Calculated properties

compound & symmetry & system & functional & remark & result \\
\hline
fluorite calcium difluoride & - & La–La complex (La$_\text{Ca}$–La$_\text{Ca}$), energetically preferred configuration in each charge state & DD-r²SCAN & the spin is unsure; not checked against measurements & E(+1/0) - E$_{VBM}$ 10.32 eV; pressure coefficient of the (+1/0) transition level relative to the valence band maximum 14 meV/GPa; pressure coefficient of the depth of the (+1/0) charge transition level below the conduction band edge 57 meV/GPa \\
A-lanthanum sesquioxide & - & Zr–F complex (Zr$_\text{La}$–F$_\text{O}$), energetically preferred configuration in each charge state & HSE & not checked against measurements & E(+2/+1) - E$_{VBM}$ 4.64 eV; pressure coefficient of the (+2/+1) transition level relative to the valence band maximum 4 meV/GPa; pressure coefficient of the depth of the (+2/+1) charge transition level below the conduction band edge 1 meV/GPa \\
luzonite-type Ga$_{0.75}$Al$_{0.25}$As & - & substitutional K on the Ga site (K$_\text{Ga}$), alloy with an ordered atomic arrangement & HSE & a charge may not be stable & E(0/-1) - E$_{VBM}$ 0.63 eV; E$_{CBM}$ - E(0/-1) 1.04 eV; E(-1/-2) - E$_{VBM}$ 0.77 eV; E$_{CBM}$ - E(-1/-2) 0.90 eV \\
ceria (CeO2) & Fm-3m & interstitial B & r²SCAN with HSE06 band edges + a polaron self-interaction correction & r2SCAN misplaces the host's 4f levels; a lower state may be missing; the host's gap may be too narrow & E(+3/+2) - E$_{VBM}$ 2.91 eV; E$_{CBM}$ - E(+3/+2) 0.72 eV \\
single interstitial Ni atom in a-LaAlO$_{3}$ & - & averaged over cells with only the lowest-energy site of each counted & PBEsol on r²SCAN geometries & not checked against measurements; a learned potential made the glass; this method may prefer other sites & E(+3/+2) - E$_{VBM}$ 0.44 eV; E(+2/+1) - E$_{VBM}$ 1.73 eV \\
ordered Mg$_{0.125}$Zn$_{0.875}$Se & No. 216 & substitutional C on the Se site (C$_\text{Se}$), ordered alloy, 16e site, first shell of 3 Zn and 1 Mg atoms, mean neighbour distance 2.47 Å & HSE & the host's gap may be too narrow & E(-1/-2) - E$_{VBM}$ 1.84 eV; E$_{CBM}$ - E(-1/-2) 0.66 eV \\
alpha-dibismuth tritelluride & - & substitutional Zn on the Bi site (Zn$_\text{Bi}$) & DD-RSH-CAM + a hydrogenic model with r²SCAN's band mass & spin-orbit coupling matters here, and is left out; this method missed its lab check & E(0/-1) - E$_{VBM}$ 0.00 eV; E$_{CBM}$ - E(0/-1) 0.70 eV \\
2H-aluminium nitride & - & Zr–S complex (Zr$_\text{Al}$–S$_\text{N}$), energetically preferred configuration in each charge state & DD-r²SCAN & not checked against measurements & E(+1/0) - E$_{VBM}$ 4.93 eV; pressure coefficient of the (+1/0) transition level relative to the valence band maximum 5 meV/GPa; pressure coefficient of the depth of the (+1/0) charge transition level below the conduction band edge 39 meV/GPa \\
zircon-type hafnium(IV) silicate & - & substitutional Bi on the Hf site (Bi$_\text{Hf}$), net spin moment: 0 μB for charge +1, 1 μB for charge 0 & r²SCAN & this method missed its lab check & E(+1/0) - E$_{VBM}$ 1.12 eV; E$_{CBM}$ - E(+1/0) 4.88 eV \\
wurtzite BeO & P63mc & F on O's site, net spin 0 μB at charge +1 and 1 μB at charge 0 & r²SCAN & one charge is never the lowest (negative U); this method missed its lab check & E(+1/0) - E$_{VBM}$ 7.43 eV; E$_{CBM}$ - E(+1/0) 1.12 eV \\
diamond cubic elemental silicon & No. 227 & vacancy–Te complex (V$_\text{Si}$–Te$_\text{Si}$), energetically preferred configuration in each charge state & HSE & the spin is unsure & E(0/-1) - E$_{VBM}$ 0.94 eV; pressure coefficient of the (0/-1) transition level relative to the valence band maximum -29 meV/GPa; pressure coefficient of the depth of the (0/-1) charge transition level below the conduction band edge 12 meV/GPa \\
zinc-blende gallium monoarsenide & - & N in an interstitial position (N$_\text{i}$), net spin moment: 1 μB for charge 0, 0 μB for charge -1 & HSE & - & E(0/-1) - E$_{VBM}$ 0.92 eV; E$_{CBM}$ - E(0/-1) 0.43 eV \\